Computed values

Ba2Ga3Al4Ge in P-4m2 was studied in r2SCAN+SOC, where its ΔEf equals -0.42 eV atom⁻¹.

Within rev-vdW-DF2, mercury(II) oxide in P3_221 (-1% uniaxial strain along [11-20]) is found to have a strain energy Es of 0.271 meV/atom and an axial stress under uniaxial loading (tensile positive) of -0.398 GPa.

Within DFT-HSE06, Mg4Pt2PdIn in R-3m is found to have a mean atomic volume of 16.9 Å^3/atom.

Within PET-MAD-S 1.6 (machine-learned potential), Pb4ZnSe5 in R-3m is found to have a ΔEf of -0.62 eV atom⁻¹.